## clean GaAs(001)-c(4×4)β, strained by −3.0% in its plane, neutral Al atom on Ga's site, 1.20 nm² cell
r2SCAN+rVV10 results
remark: this method missed its lab check
third-layer segregation energy relative to the ninth atomic layer (negative if favorable): 0.02 eV
ΔE(9→5) for segregation between atomic layers (negative if favourable): -0.01 eV
seventh-layer segregation energy relative to the ninth atomic layer (negative if favorable): 0.00 eV